DFT results

PBEsol ΔSCF on r2SCAN+rVV10 geometries gives a surface Ni atom (bonded to 6 Al and 4 Ni, and to Cl of the adsorbate; 0.2 Å below the adsorbate-free surface's top heavy atom; one of 2 alike) beside reacted SOCl2 (split into OS (on Al and Ni) and 2 × Cl (on Al and Ni)) on bare NiAl(110) (coverage 1.08 per nm²) (remark: its lab check passed, but had no case like this; other products may be lower) a Ni 2p3/2 core-level binding energy relative to E_F (calibrated against one experimental peak) of 852.52 eV and a Ni 2p3/2 chemical shift referenced to the substrate's own Ni 2p3/2 line of -0.35 eV.
r2SCAN ΔSCF on r2SCAN+rVV10 geometries predicts that a surface Ni atom (bonded to 4 Si, and to Si of the adsorbate; level with the adsorbate-free surface's top heavy atom) beside reacted Si2H6 (split into H4Si2 (on Ni) and 2 × H (on Si)) on bare NiSi(010), in the setting Pnma, whose b is the shortest axis (coverage 0.89 per nm²) (remark: its lab check passed, but had no case like this; the thin slab distorts; the surface is metastable, as it has a lower form; its calibration, in a metal, may not carry over; other products may be lower) has a Ni 2p3/2 core-level binding energy relative to E_F (calibrated against one experimental peak) of 853.35 eV.